Simulation summary

At the r2SCAN+rVV10 level, the etch step (*O)SiF2(CH3) + HF(g) + NH3(g) → *OH + NH3(g) + SiF3(CH3)(g) (HF breaking the last Si-O back bond, with NH3 as the proton's relay) on α-cristobalite SiO₂(101) surface with 4.9 single silanols/nm² (periodic slab with a lateral area of 1.63 nm²) (remark: this method missed its lab check on barriers; a barrierless path may exist; a higher saddle may lie on the way; a proton is already shared or passed in the adsorbed state; the saddle covers only a later part of the step) shows an E_act (adsorbed reactants → TS) of 0.72 eV and an overall energy barrier (largest increase from any state to a subsequent one, including desorption) of 1.82 eV.
According to ωB97M-V//r2SCAN+rVV10, the etch step (*N)2(*NH)Si(NH2) + HCl(g) + H2O(g) → (*N)2(*NH)SiCl + H2O(g) + NH3(g) (HCl replacing NH2, with H2O as the proton's relay) on β-Si3N4(0001) with 6.0 NH2 and 6.0 NH per nm² (1.50 nm² cell) (remark: r2SCAN+rVV10 missed its lab check on barriers; a higher saddle may lie on the way; the saddle covers only a later part of the step) has an E(TS) − E(adsorbed state) of 2.03 eV and an ETS relative to the separated reactants of 0.41 eV.
According to r2SCAN+rVV10, the etch step (*Ge)2(*GeCl)GeCl + F(g) → (*Ge)2GeClF + *GeCl• (F• breaking the Ge-Ge dimer bond) on dimer-reconstructed Ge(100)-(2×1) surface with each dimer atom capped by one Cl (lateral cell area of 1.28 nm²) (remark: this method missed its lab check on barriers; a barrierless path may exist; a lower path may exist; any barrier to the etchant's arrival is left out; its electronic state is in doubt; semilocal DFT tends to lower or remove radicals' barriers; the saddle covers only a later part of the step) has a reaction barrier with respect to the path's starting point of 0.20 eV and an ETS relative to the separated reactants of -2.76 eV.
According to HSE06-D3(BJ)//r2SCAN+rVV10 with a ωB97M-V cluster correction, the reaction Si-H* + FeCp2 → Si-Fe(C5H5)* + CpH (ligand exchange on a hydrogen-ended surface) on Si(100)-(2×1), with one H on each dimer atom (1.18 nm² cell) (remark: not checked against measurements; a spin crossing wasn't calculated) has a barrier height referenced to the adsorbed state of 2.36 eV, a TS energy vs. separated reactants of 1.77 eV and an Ea,rev (largest minimum-to-saddle rise) of 0.21 eV.